Compound & System & Theory & Remark & Result \\
\hline
gaseous RuO(OOH)F3 & - & PBE0-D3(BJ)//ωB97X-D3(BJ) & - & singlet–triplet energy difference (triplet minus singlet) 33.5 kJ mol⁻¹ \\
gaseous RuCl3I & - & ωB97M-V//ωB97X-D3(BJ) & a ground state's spin is unsure & singlet–triplet energy difference (triplet minus singlet) 22.6 kJ mol⁻¹; energy of the quintet relative to the singlet 29.8 kJ/mol \\
gaseous Rh(OH)Cl2 & - & PBE0-D3(BJ)//ωB97X-D3(BJ) & a ground state's spin is unsure & singlet–triplet energy difference (triplet minus singlet) 0.0 kJ mol⁻¹ \\
gaseous Ni(SiClF2)(tmeda)Cl & tmeda: tetramethylethylenediamine & ωB97M-V//ωB97X-D3(BJ) & - & singlet–triplet energy difference (triplet minus singlet) 3.9 kJ mol⁻¹ \\
gaseous RhO(Me-amd)(CO)2 & Me-amd: N,N'-dimethylacetamidinate & PBE0-D3(BJ)//ωB97X-D3(BJ) & a species has a lower, rearranged form & singlet–triplet energy difference (triplet minus singlet) 3.7 kJ mol⁻¹ \\
gaseous Cu(NH2)2I & - & r2SCAN-D4//ωB97X-D3(BJ) & spin-contaminated & singlet–triplet energy difference (triplet minus singlet) 18.8 kJ mol⁻¹ \\
gaseous Pt(NH2)2F4 & - & PBE0-D3(BJ)//ωB97X-D3(BJ) & spin-contaminated; a species has a lower, rearranged form & singlet–triplet energy difference (triplet minus singlet) 6.8 kJ mol⁻¹ \\